Calculated properties

| Compound | System | Method | Remark | Result |
|---|---|---|---|---|
| first intermediate along the pathway for aqueous W–O cleavage by H₃PO₄ in WO₃ modeled as the WO₂(OH)-OWO₂OH cluster | 4 further explicit waters, etchant at 1 mol/L, a path on which the metal first binds the new group; at this point: with the bond whole and a new group other than water on the metal | B3LYP-D4/C-PCM | - | W–O distance to the leaving group 1.894 Å |
| gaseous WOCl4(py)⁻ | doublet, anion of: tetrachlorooxo(pyridine)tungsten | ωB97X-D3(BJ) | - | W–O interatomic distance 1.676 Å; center–ligand internuclear distance R(W–Cl) 2.383 Å; W–N interatomic distance 2.508 Å; smallest Cl–W–Cl valence angle 88 degrees; θ_max(Cl–W–Cl) 160 degrees; θ(Cl–W–N) 80 degrees |
| WO₃ model cluster WO₂(OH)-OWO₂OH at the second transition state of its tungsten–oxygen bond scission by H₃PO₄ in aqueous medium | 6 further explicit waters, etchant at 1 mol/L, a path on which the metal first binds the new group; at this point: W-O breaks | B3LYP-D4/C-PCM | the vibrations don't confirm a saddle | W–O distance to the leaving group 3.023 Å; absolute value of the imaginary frequency 13 cm-1 |
| the first intermediate in the aqueous cleavage of the W-O bond of WO2(OH)-OWO2OH (a cluster model of WO3) by HF2⁻ | 1 further explicit water, etchant at 1 mol/L, a path on which the metal first binds the new group; at this point: with the bond whole and a new group other than water on the metal | B3LYP-D4/C-PCM | - | W–O distance to the leaving group 1.938 Å; new W–F bond length 1.928 Å; angle θ between the newly formed bond and the bond to the leaving group (LG) 154 degrees |